{"formula": "F adsorbed on clean AlN(10-10), coverage 19.4 nm⁻²", "case": "surface unit cell of 0.93 nm²", "xc": "r2SCAN+rVV10", "remark": "a rebuilt layer, which a real surface needn't reach; from a provisional projection", "mean ICOHP of the intact back bonds to N before the modification (surface Al bonded to 1 F of the added atoms) [eV]": -5.84, "mean ICOHP of the intact back bonds to N after the modification (surface Al bonded to 1 F of the added atoms) [eV]": -5.76}
{"formula": "F-substituted β-Si3N4(10-10) (4.5 N nm⁻² removed from the bare surface, 3 F added per N removed)", "case": "surface unit cell of 1.32 nm²", "xc": "r2SCAN+rVV10", "remark": "a rebuilt layer, which a real surface needn't reach; from a provisional projection", "mean ICOHP of the intact back bonds to N before the modification (lifted surface Si bonded to 1 F of the added atoms) [eV]": -8.91, "mean ICOHP of the intact back bonds to N after the modification (lifted surface Si bonded to 1 F of the added atoms) [eV]": -8.14}